{"formula": "amorphous ternary oxide containing indium and gallium in a mole ratio of 1 to 1", "case": "O atom (bonded to 3 In and 1 Ga; 3.19 Å from the defect) at an O vacancy holding two H (charge +2; as one H on metal and a hydroxyl; the missing O was bonded to 1 In and 2 Ga; nearest metals In at 2.0 Å, Ga at 2.2 Å, Ga at 2.2 Å, Ga at 3.2 Å and In at 3.3 Å)", "xc": "HSE06 on r2SCAN geometries", "remark": "such values missed their lab check; a learned potential made the glass; the structure isn't a minimum in HSE06", "¹⁷O QCC (C_Q) [MHz]": -2.23}